ScZr2Al [I4/mmm, tetragonal] by PET-MAD-S 1.6 (machine-learned potential) → G_VRH 27.95 GPa, Young's modulus E in the Hill approximation 74.59 GPa, stiffness matrix element C11 99.48 GPa, stiffness matrix element C12 89.56 GPa, stiffness matrix element C13 49.40 GPa, stiffness matrix element C33 104.8 GPa
Sr2RuGa [R3m, rhombohedral], at 4.5 GPa by PBEsol+DMFT → largest long-lived d-shell local moment in the paramagnetic state 0.082 Bohr magnetons, maximum short-time (τ = 0) d-shell moment 1.356 Bohr magnetons, ratio of the quasiparticle effective mass to the band mass 1.079
Mg2Ge2P3N [C2, monoclinic] by DFT-r2SCAN → G_VRH 41.43 GPa, Young's modulus E in the Hill approximation 107.0 GPa, highest Γ-point phonon frequency of the simulation cell 596.7 cm^-1, MgGeP2–MgGeN2 mixing energy (I-42d endmembers as reference) 80.42 meV per atom, VRH Poisson's ratio 0.291, aggregate compressional wave velocity V_P 6.504 km/s
L12 TiPd3, -1.5% uniaxial strain along [111] by DFT-PBEsol (remark: without LO-TO splitting) → ω_max(Γ) 229 cm^-1
Hg3CdSe4 [R3m] by r2SCAN+D3(BJ)-ATM → calculated band gap 0.00 eV
ZrNi2B2 [I4/mmm, tetragonal] by rVV10 → formation enthalpy -0.58 eV per atom
Sb2Al3P5 [I-4m2, tetragonal], at 3 GPa by DFT (LDA) → DOS within ~0.2 eV of E_F 0.149 states/eV per atom
ordered Hg0.375Cd0.625S0.625Se0.375 [P3m1, trigonal], on the lattice of Hg3Zn5S5Se3 by sX-LDA → calculated E_g (direct) 0.782 eV